Compound, Space group, System, Theory, Remark, Result
W₂MoReTe₈, No. 6, under 6 GPa, DFT-LDA, -, average DOS within approximately ±0.4 eV of the Fermi level 0.407 states/eV per atom
BaAl₂RuO₆, No. 11, -, DFT (PBEsol), -, average DOS within approximately ±0.4 eV of the Fermi level 0.348 states/eV per atom; spin polarization ratio near the Fermi energy 41.27 %
RuCoPd₂Si₈, No. 99, -, DFT (PBE), -, average DOS within approximately ±0.4 eV of the Fermi level 0.310 states/eV per atom
Li₄CoF₇, No. 216, -, DFT (PBE), doubtful, average DOS within approximately ±0.4 eV of the Fermi level 0.326 states/eV per atom; spin polarization ratio near the Fermi energy -96.55 %